DFT results

elementary step Mo(HBr)NBr3* → MoNBr3* + HBr* on the Mo/N termination of β-Mo2N(001) by harmonic transition-state theory on rev-vdW-DF2 (remark: this method missed its lab check on barriers; the program warned about an electronic state; no saddle was found on the path) => log10 of the forward rate constant in s⁻¹ (200 °C) 10.4, log10 of the forward rate constant in s⁻¹ (300 °C) 11.1, log10 of the forward rate constant in s⁻¹ (400 °C) 11.6, log10 of the backward rate constant in s⁻¹ (300 °C, per site at unit coverages) 9.6
bond-breaking step HCOOH* → HCO* + OH* on Rh(211) with a pre-adsorbed (EtCp) layer of 1.7 nm⁻², 1.78 nm² of surface per periodic cell by harmonic transition-state theory on optB88-vdW//rev-vdW-DF2 (remark: the same calculation in rev-vdW-DF2 missed its lab check on clean surfaces' barriers) => log10 of the forward rate constant in s⁻¹ (200 °C) 6.4, log10 of the forward rate constant in s⁻¹ (300 °C) 7.4, log10 of the forward rate constant in s⁻¹ (400 °C) 8.1, log10 of the backward rate constant in s⁻¹ (300 °C, per site at unit coverages) 2.2
the reaction Mo(cyclo[C(CH2)CHCHCHCHCH])(PhMe)* → Mo(PhMe)* + cyclo[C(CH2)CHCHCHCHCH]* on Mo(110) precovered with 9.1 O per nm², 1.75 nm² cell by harmonic transition-state theory on optB88-vdW//rev-vdW-DF2 (remark: the same calculation in rev-vdW-DF2 missed its lab check on clean surfaces' barriers; the saddle has no imaginary mode on a rigid slab; the saddle is mainly another motion than the bond's breaking) => log10 of the forward rate constant in s⁻¹ (200 °C) 9.1, log10 of the forward rate constant in s⁻¹ (300 °C) 9.8, log10 of the forward rate constant in s⁻¹ (400 °C) 10.2, log10 of the backward rate constant in s⁻¹ (300 °C, per site at unit coverages) 2.7
the reaction SiHCl3* → SiCl3* + H* on Ru/Si-terminated CsCl-type RuSi(110) precovered with 3.1 PF3 per nm², 0.97 nm² cell by harmonic transition-state theory on rev-vdW-DF2 (remark: this method missed its lab check on clean surfaces' barriers; may be too fast, as any rise to the separated fragments isn't counted) => log10 of the forward rate constant in s⁻¹ (200 °C) 8.6, log10 of the forward rate constant in s⁻¹ (300 °C) 9.1, log10 of the forward rate constant in s⁻¹ (400 °C) 9.4, log10 of the reaction probability per collision from the gas (300 °C, if the layer doesn't block it) -3.4
the reaction CH2CHC* → CHCHC* + H* on Al/Cu-terminated η2-CuAl(001) (axes b < c < a) by harmonic transition-state theory on rev-vdW-DF2 (remark: this method missed its lab check on barriers) => log10 of the forward rate constant in s⁻¹ (200 °C) -0.6, log10 of the forward rate constant in s⁻¹ (300 °C) 1.8, log10 of the forward rate constant in s⁻¹ (400 °C) 3.5, log10 of the backward rate constant in s⁻¹ (300 °C, per site at unit coverages) 5.7
CHCCHC* → CCHCC* + H* on Si-terminated HfSi(210) (b < c < a) by harmonic transition-state theory on optB88-vdW//rev-vdW-DF2 (remark: the same calculation in rev-vdW-DF2 missed its lab check on barriers) => log10 of the forward rate constant in s⁻¹ (200 °C) 2.2, log10 of the forward rate constant in s⁻¹ (300 °C) 4.2, log10 of the forward rate constant in s⁻¹ (400 °C) 5.6, log10 of the backward rate constant in s⁻¹ (300 °C, per site at unit coverages) 8.1
the reaction Ru(CH2CHCHCH2)(PhEt)* + O* → Ru(PhEt)* + CH2CHCHCH2O* on Ru(10-11), PhEt: ethylbenzene by harmonic transition-state theory on r2SCAN+rVV10//rev-vdW-DF2 (remark: the same calculation in rev-vdW-DF2 missed its lab check on barriers; an adsorbate's ring lies on the surface, and has nearly left its metal; the barrier may be far too high, as the path may not begin at the reactant's lowest pose; an earlier saddle may be higher) => log10 of the forward rate constant in s⁻¹ (200 °C, per site at unit coverages) -12.5, log10 of the forward rate constant in s⁻¹ (300 °C, per site at unit coverages) -7.9, log10 of the forward rate constant in s⁻¹ (400 °C, per site at unit coverages) -4.7
surface reaction CCHCO_ads → CCHC_ads + O_ads on single-crystal Ir(100) by harmonic transition-state theory on RPBE//rev-vdW-DF2 => log10 of the forward rate constant in s⁻¹ (200 °C) -3.9, log10 of the forward rate constant in s⁻¹ (300 °C) -1.1, log10 of the forward rate constant in s⁻¹ (400 °C) 0.8, log10 of the backward rate constant in s⁻¹ (300 °C, per site at unit coverages) 7.5